Computed values

r2SCAN run on Mg2C3 in C2/m, monoclinic, (100) surface plane, 14.0 Å film finished: surface energy = 1.83 J/m²
HSE06 run on Mg4AgGa5 in P4/mmm, tetragonal, (101) surface plane, 6.0 Å film (remark: doubtful) finished: density of states within about 0.2 eV of the Fermi level = 0.265 states/eV per atom